Simulation summary

Within PET-OMat-S (machine-learned potential), Cu7W (Fm-3m) is found to have a ΔH_f of 0.33 eV atom⁻¹. F2O6P2Zr (P-3m1) was studied in HSE06+D3(BJ), where its average volume per atom equals 13.4 Å³ per atom. Cu2ZnVS4 (I-42m) (on the lattice of Cu2ZnSnS4) was studied in PBEsol+DMFT, where its highest long-lived on-site d-electron moment in the paramagnetic (PM) phase equals 1.319 μ_B, its largest instantaneous d-electron local moment equals 2.088 μ_B and its quasiparticle mass renormalisation equals 2.392. Within DFT-PBEsol, AlCoMnPt (F-43m) (+1% (110) biaxial strain) is found to have a net spin moment of 1.25 Bohr magnetons per atom. ClF6Rb (R-3m) (fixed KClF6 cell) was studied in DFT-HSE06, where its theoretical minimum direct energy gap equals 4.578 eV. Within PET-OMat-S (machine-learned potential), ordered Sn0.8Ge0.2Te (R-3m) is found to have an average volume per atom of 31.6 Å³ per atom. Co2Fe5Ni5 (C2/m) (sheared by +1.12% between the [010] and [001] axes) was studied in DFT-r2SCAN, where its average nearest-neighbor distance ⟨d_NN⟩ equals 2.446 Å, its d_min(Co–first shell) equals 2.422 Å and its longest Co–neighbour distance in the first coordination sphere equals 2.600 Å. HfLaNbO6 (P312) was studied in DFT-r2SCAN (remark: doubtful), where its orientationally averaged effective hole mass (harmonic average) equals 1.962 m_0.